DFT results

When the reaction Ru(Me-amd)2(CO)2* + O* → Ru(CH3NC(CH3)NCH2)(Me-amd)(CO)2* + OH* on Ru(0001) (Me-amd: N,N'-dimethylacetamidinate) is calculated with optB88-vdW//rev-vdW-DF2 (remark: the same calculation in rev-vdW-DF2 missed its lab check; the barrier may be far too high, as the path may not begin at the reactant's lowest pose), the activation barrier with respect to the separately adsorbed reactants is 1.39 eV.

We ran r²SCAN+rVV10//rev-vdW-DF2 on Rh(CH₂CHCH₂)(CO)₂* + H* → Rh(CO)₂* + CH₃CHCH₂* on Rh(211) (11.2 H/nm² precoverage) (1.07 nm² of surface per periodic cell) (remark: the same calculation in rev-vdW-DF2 missed its lab check on clean surfaces' barriers; the layer rearranges into a higher form than its reference, and a lower one may exist; the barrier may be too low, as DFT didn't follow the whole path; DFT didn't follow the whole path; the slab's lower magnetic state isn't used) and found that its activation barrier with respect to the separately adsorbed reactants is 0.97 eV.